Calculated properties

Within LAK on r²SCAN geometries, an O atom (bonded to 1 In, 1 Ga and 1 Zn; 3.65 Å from the defect) at an O vacancy holding two H (charge 0; as two H on metals; the missing O was bonded to 2 In, 1 Ga and 1 Zn; nearest metals Ga at 1.8 Å, In at 2.2 Å, In at 2.3 Å, Zn at 2.3 Å and In at 3.6 Å) in a-InGaZnO₄ (cooling rate 270 K/ps) (remark: such values missed their lab check; a learned potential made the glass) is found to have an oxygen-17 quadrupolar coupling C_Q of 3.57 MHz.